Calculated properties

1. orthorhombic CaKI$_{3}$ (Cmcm): r2SCAN+rVV10 distance to the next valence band 0.00 eV
2. monoclinic Cs$_{3}$Sn$_{2}$S$_{2}$O$_{8}$Cl$_{3}$ (C2/m): r²SCAN distance to the next valence band 0.79 eV
3. orthorhombic K$_{2}$S$_{3}$ (Cmc2$_{1}$): r2SCAN+rVV10 distance to the next valence band 0.14 eV
4. monoclinic WMgSr$_{2}$O$_{6}$ (P2$_{1}$/c): r²SCAN distance to the next valence band 0.00 eV